Am2O2BrCl [P4mm], +3% biaxial strain in the (100) plane
functional: hybrid DFT (HSE06)
net magnetic moment μ: 2.00 μB/atom

tetragonal Mg3Ir4Fe [P4/mmm]
functional: DFT (PBEsol)
V/N: 14.1 A^3/atom

cubic Zn7Ta [Fm-3m], -1.5% [111] uniaxial strain
functional: WC
computed Eg: 0.00 eV

tetragonal Sn2Mn2Sm [I4/mmm], at the lattice parameters of SmMn2Ge2
functional: PBEsol+U
net magnetic moment μ: 1.78 μB/atom

Hg2Cd3Te5 [R3m], +2% biaxial strain in the (11-20) plane
functional: SCAN
computed Eg: 0.00 eV

orthorhombic SnIn2S [Pmn21]
functional: PET-OMAD-S (machine-learned potential)
V/N: 30.2 A^3/atom

C2H6Zn [P21/c], at 0.5 GPa
functional: r2SCAN+D3(BJ)
remark: doubtful
harmonic mean of the directional hole effective masses: 2.038 m_0

orthorhombic Zn3NiGd2 [Pmm2], -0.75% [010] uniaxial strain
functional: DFT (r2SCAN)
net magnetic moment μ: 2.49 μB/atom

monoclinic Ga2Se3S2 [Cm]
functional: DFT-LDA
computed Eg: 1.02 eV

trigonal Ti4ZrSe10 [P-3m1]
functional: rVV10
V/N: 23.1 A^3/atom

orthorhombic Mn2TiB4 [Immm]
functional: DFT-LDA
density of electronic states g(E) within roughly 0.2 eV on either side of the Fermi level: 0.535 states/eV per atom
spin polarization near the Fermi level: 34.60 %
maximum spin magnetic moment on a single atom: 1.837 μB

monoclinic Al8PAs3Sb4 [C2], -0.75% [010] uniaxial strain
functional: DFT (r2SCAN)
harmonic mean of the directional hole effective masses: 0.267 m_0
elastic strain energy: 0.323 meV per atom
uniaxial stress (tension positive): -0.525 GPa